Computed values

trigonal AlNbCN (P3m1, trigonal), Nb-site Hf (Hf(Nb)) (next to 1 C and 4 N), substituted fraction x = 1/12 by HSE06 hybrid DFT => density of electronic states g(E) within roughly 0.4 eV on either side of the Fermi level 0.131 states/eV per atom
RhIrAl4 (P4/mmm), Ru substituting for Rh, 1 in 4 by revTPSS => density of electronic states g(E) within roughly 0.4 eV on either side of the Fermi level 0.345 states/eV per atom